Computed values

r2SCAN+rVV10 run on Sc(NH3)2Cl3 in P-1 finished: mean Bader effective charge QB of Sc = 2.05 e, mean Bader effective charge QB of N = -1.23 e, mean Bader effective charge QB of H = 0.43 e, mean Bader effective charge QB of Cl = -0.72 e
r2SCAN run on orthorhombic Cu3Au3Al2 in Pmmm finished: mean Bader effective charge QB of Cu = 0.03 e, mean Bader effective charge QB of Au = -1.21 e, mean Bader effective charge QB of Al = 1.76 e